- Sm₂Mn₁₂P₇ in P6̄: r2SCAN net moment without 4f moments 0.00 μB per formula unit
- Mg2Ir5InB2 in P4/mbm: r2SCAN permittivity at 633 nm (ε1) 4.4, permittivity at 633 nm (ε2) 16
- Ca4GeBr4 in C2/m: r2SCAN+rVV10 shifted to the HSE06 gap refractive index at 589 nm (at 18° from a) 2.72, refractive index at 589 nm (along b) 2.79, refractive index at 589 nm (at 48° from c) 2.82
- La₂Pd₃AgSi₄ in P4̄m2: r2SCAN reflectance (450 nm) 45 %, reflectance (550 nm) 46 %, reflectance (633 nm) 51 %, reflectance (650 nm) 52 %
- C₁₄H₂₆Cl₄Hg₂N₂O₄P₂S₂ in P1̄: HSE06 calculated least direct gap 3.32 eV, calculated band gap with spin-orbit coupling 3.33 eV, calculated least direct gap with spin-orbit coupling 3.33 eV
- SrCa3Pd2 in C2/m: r2SCAN+rVV10 elastic constant (C46) -5.6 GPa
- Th₄GeAsTe₂ in P2/m: r2SCAN+rVV10 unscreened plasma energy of free electrons 3.60 eV, least unscreened plasma energy over polarisations 2.97 eV, lowest plasmon 15.45 eV, sunlight absorbed by an opaque piece 51 %, daylight through a 10 nm film 58 %, width of hyperbolic range 0.00 eV
- FePdAu₂ in P4/mmm: r2SCAN wavelength (dip in reflectance) 500 nm, reflectance (dip in reflectance) 56 %
- Cs₃Cd₂MnF₉ in P3̄m1: r2SCAN+U energy of formation -2.84 eV/atom
- BaPtBi₃ in Pmn2₁: r2SCAN+rVV10 states at the Fermi level per eV per atom of its element (Ba 5d) 0.24, states at the Fermi level per eV per atom of its element (Pt 5d) 0.27, states at the Fermi level per eV per atom of its element (Bi 6s) 0.045, states at the Fermi level per eV per atom of its element (Bi 6p) 0.48
- CsTl₂ZnBr₅ in I4/mcm: r2SCAN+rVV10 energy above hull 0.0 meV/atom, cohesive energy 2.89 eV/atom, density 5.68 g/cm³, formation energy with spin-orbit coupling -1.225 eV/atom
- ordered Cd₀.₅Zn₀.₅Te₀.₂₅Se₀.₇₅ in C2: GW (G0W0@r2SCAN) calculated band gap 1.99 eV